With rev-vdW-DF2, we obtain for AsH3 adsorbed on bare Co(0001) (coverage 1.19 per nm², intact) (remark: the same calculation in r2SCAN+rVV10 missed its lab check; at best metastable, as a reacted form is lower in r2SCAN+rVV10) an adsorption energy E_ads (negative = exothermic) of -0.96 eV. With r2SCAN+rVV10, we obtain for ClF3 on hydroxylated monoclinic ZrO2(-111) with 4.5 bridging OH per nm² (associative (non-dissociative) adsorption at 0.75 nm⁻²) (remark: not checked against measurements; at best metastable, as a reacted form is lower in r2SCAN+rVV10) an adsorption energy E_ads (negative = exothermic) of -1.68 eV. Calculations on an O atom (bonded to 4 In; 2.70 Å from the defect) at interstitial H (charge -1; as H on metal; nearest metals In at 1.9 Å, In at 1.9 Å, In at 2.8 Å, In at 3.0 Å and In at 3.3 Å) in amorphous indium gallium oxide with an atomic In:Ga ratio of 2:1 with LAK on r2SCAN geometries (remark: such values missed their lab check; a learned potential made the glass; usually not the lowest form at this charge; includes a lasting rearrangement of the glass) yield an electric quadrupole coupling constant C_Q of the O-17 nucleus of 2.41 MHz. Calculations on wz-GaN:Mg,Zr with 16.7% Mg and 16.7% Zr as percentages of all cation sites ((0001) layer biaxially strained by +2%, one Ga32Mg8Zr8N48 quasirandom cell, no configurational averaging) with r2SCAN+rVV10 yield an effective coordination number of gallium of 3.9, a mean bond length at Ga sites of 1.972 Å, an effective coordination number of magnesium of 4.0, a mean bond length at Mg sites of 2.087 Å, an effective coordination number of zirconium of 4.0 and a mean bond length at Zr sites of 2.080 Å. Calculations on the surface reaction HCOOH_ads → HCO_ads + OH_ads over Ir(111) with rev-vdW-DF2 (remark: this method missed its lab check) yield an ETS − EIS, with the adsorbed reactant as initial state of 0.39 eV and a TS energy vs. gas-phase reactant of -0.35 eV. With RPBE ΔSCF on r2SCAN+rVV10 geometries, we obtain for a Zr atom (bonded to 4 N, and to N of the surface) of intact adsorbed Zr(NMe2)4 on pristine TiN(100) (areal coverage of 0.86 per square nanometer) (remark: not checked against measurements; less sure for a transition metal in a compound) a core-level Zr 3d5/2 binding-energy shift (relative to Zr bonded to 4 N in gaseous Zr(NMe2)4, after adding the adsorbate-free surface's work function) of -2.08 eV. With HSE06 on r2SCAN geometries, we obtain for an O atom (bonded to 1 In, 1 Ga and 1 Zn; 3.90 Å from the defect) at interstitial H (charge +1; as a hydroxyl; nearest metals In at 2.6 Å, In at 2.8 Å, Ga at 2.8 Å, In at 2.9 Å and Ga at 3.1 Å) in amorphous oxide with a metal composition of In:Ga:Zn = 2:1:1 (remark: such values missed their lab check; a learned potential made the glass) an electric quadrupole coupling constant C_Q of the O-17 nucleus of 5.47 MHz. With ωB97M-V//ωB97X-D3(BJ), we obtain for cleavage of the SiF(NH3)–F bond in gas-phase SiF2(NH3) (remark: not checked against measurements) a bond dissociation energy (BDE) at 0 K of 6.55 eV. With r2SCAN+rVV10 on rescaled r2SCAN geometries, we obtain for the Cl–vacancy complex in cubic Pd [Fm-3m] (Cl coordinated by 12 Pd) (remark: not checked against measurements; run without spin, though r2SCAN would give the crystal moments) a binding energy of interstitial chlorine to the vacancy excluding ZPE (positive for attraction) of 3.28 eV and an Eb(Cl–vacancy) for interstitial Cl (positive = bound, incl. r²SCAN ZPE) of 3.32 eV. Calculations on a Sc_Si center in Si (spin-polarized, total moment 0 μB at charge state +1 and 1 μB at charge state 0, not the lowest-energy structure but a metastable one at charge state 0) with DD-r2SCAN + one-dimensional multiphonon theory with HSE06 coupling (remark: it has rearranged away from the named sites; from an extrapolated curve; other routes probably dominate; such values missed their lab check badly, and real capture can be far faster) yield a direct MPE hole capture cross section at 300 K (initial charge 0) of 2.3e-17 cm². Calculations on the gas-phase ligand exchange CuCl + SiH2I2 → CuI + SiH2ClI with ωB97X-D3(BJ) yield a ΔrS(298 K, 1 bar) of 5.8 J/(mol K) and a ΔZPE of reaction of 1.4 kJ/mol. Calculations on Heusler Ni2NbGa [Fm-3m] (r2SCAN structure) with r2SCAN+SOC (remark: the lattice has imaginary phonons at 295 K in one or more functionals) yield a product of bulk resistivity and electron mean free path, ρ₀λ, for constant mean free path of 12.5 ×10⁻¹⁶ Ω m². With HSE06, we obtain for an interstitial H defect in the near-interface region of a HfO2/SiO2/Si0.75Ge0.25(001) stack with the Si0.75Ge0.25 strained to match Si (bottom (001) Si0.75Ge0.25/SiO2 interface #4, site 6.6 Å into Si0.75Ge0.25, 2-fold coordinated to Si at q = +1, 1-fold to Si at q = -1) (remark: one site in one model; a metastable level; this method missed its lab check) a thermodynamic charge-state transition energy (+1/0) from the valence band top of Si0.75Ge0.25 of 0.64 eV, a CTL (+1/0) depth below the Si0.75Ge0.25 CBM of 0.27 eV, a thermodynamic transition level ε(+1/0) relative to the valence band maximum of amorphous HfO2 of 4.12 eV, a CTL (+1/0) depth below the a-HfO2 CBM of 1.44 eV, a thermodynamic transition level ε(+1/0) relative to the valence band maximum of amorphous SiO2 of 4.69 eV and a CTL (+1/0) depth below the a-SiO2 CBM of 2.79 eV. Calculations on Mo(NH2)Cl3* → Mo(NH2)Cl2* + Cl* on the Mo/N-terminated β-Mo2N(001) surface with RPBE//rev-vdW-DF2 (remark: this method puts whole depositions too far uphill) yield a ΔE of reaction with adsorbates at infinite separation of 0.17 eV. Calculations on the B + Co system (two neutral atoms in free space) (lowest electronic state found, head-on collision, vs. center-of-mass energy) with scalar-relativistic r2SCAN (remark: not checked against measurements) yield an internuclear separation at closest approach for E = 300 eV of 0.497 Å, an internuclear separation at closest approach for E = 1000 eV of 0.3148 Å and an internuclear separation at closest approach for E = 3000 eV of 0.1939 Å. With HSE06 on r2SCAN geometries, we obtain for an O atom (bonded to 2 In, 1 Ga and 1 Zn; to 1 In and 3 Zn without the defect; 2.76 Å from the defect) at an O vacancy holding one H (charge -1; as H on metal; the missing O was bonded to 1 In and 3 Zn; nearest metals In at 1.6 Å, In at 1.8 Å, Zn at 2.0 Å, Zn at 3.6 Å and In at 3.9 Å) in amorphous InGaZnO4 quenched at 270 K/ps (remark: such values missed their lab check; a learned potential made the glass; metals trap two of the electrons, and in HSE06 such forms are almost never as stable as charge +1; includes a lasting rearrangement of the glass) an electric quadrupole coupling constant C_Q of the O-17 nucleus of 3.30 MHz. With rev-vdW-DF2, we obtain for the fragmentation CH3NCH(a) → CH3N(a) + CH(a) on (210)-oriented TiSi with silicon termination (axis convention b < c < a) (remark: not checked against measurements) a ΔE of reaction with adsorbates at infinite separation of -0.82 eV. With ωB97M-V//r2SCAN+rVV10, we obtain for the reaction Sn* + 4 F* + Hhfac(g) → Sn vacancy + SnF3(hfac)(g) + HF(g) at a top Sn atom (originally bonded to 5 O and 1 F) on fluorine-terminated rutile SnO2(110) at 9.3 F nm⁻² (in-plane supercell area: 1.29 nm2) (remark: r2SCAN+rVV10 missed its lab check on which materials etch; sensitive to the slab's thickness) an overall reaction energy per atom removed of 5.79 eV. With rev-vdW-DF2 with HSE06 band edges, we obtain for an As_i center in cubic Y2O3 [Ia-3] (atoms exchanged with reservoirs of the pure elements) (remark: a lower state may be missing; not checked against measurements) an E_form (EF at midgap) of 4.06 eV and a thermodynamically stable charge state at EF = E_VBM + Eg/2 of 1 e. With r2SCAN+rVV10, we obtain for polar o-ZrO2 with 3.12% of the cations replaced by Co and 1.56% of the O sites left vacant as compensation (fully relaxed, one Zr31CoO63 SQS, lowest unconstrained polarization switching pathway found for 32 f.u.) a transition-state volume per cation of 33.83 Å3 and a computed Eg (at the transition state) of 2.31 eV. With r2SCAN, we obtain for wz-GaN:Mg,Hf with 16.7% Mg and 16.7% Hf as percentages of all cation sites ((0001) layer biaxially strained by -2%, one Ga32Mg8Hf8N48 quasirandom cell, no configurational averaging) (remark: not checked against measurements) a static relative permittivity εr normal to c at constant strain of 9.85 and a static dielectric constant parallel to c at constant strain, ε∥^S of 11.50. With r2SCAN, we obtain for an O atom (neighbours Zn at 1.97 Å (which has 4 O), In at 2.11 Å (6 O), In at 2.22 Å (5 O), In at 2.34 Å (6 O); 2.72 Å from the defect) at an O vacancy holding one H (charge +1; as H on metal; the missing O was bonded to 2 In and 2 Zn; nearest metals Zn at 1.8 Å, Zn at 1.9 Å, In at 2.2 Å, In at 2.6 Å and Ga at 3.4 Å) in amorphous oxide with a metal composition of In:Ga:Zn = 2:1:2 (remark: such values missed their lab check; a learned potential made the glass; the sign means little, as η is near 1) an electric quadrupole coupling constant C_Q of the O-17 nucleus of -1.60 MHz and an electric-field-gradient (EFG) asymmetry η of 0.83. Calculations on polar o-HfO2 with 6.25% of the cations replaced by Sc and 1.56% of the O sites left vacant as compensation ((001) layer biaxially strained by +2%, one Hf30Sc2O63 quasirandom cell, no configurational averaging) with r2SCAN+rVV10 yield a mean Z* of Sc of 3.89 e, a mean Z* of Hf of 5.17 e and a mean Z* of O of -2.58 e. Calculations on interstitial H in amorphous In-Ga-Zn oxide (In:Ga:Zn = 3:2:1) with HSE06 (relaxed in HSE06) (remark: a learned potential made the glass; not checked against measurements; leaves out levels buried in the valence band; some of its traps are shallow in r2SCAN, and may ionise in a larger cell) yield a standard deviation over sites of the filled Kohn-Sham defect level (charge -1, as a hydroxyl beside two trapped electrons) of 0.28 eV.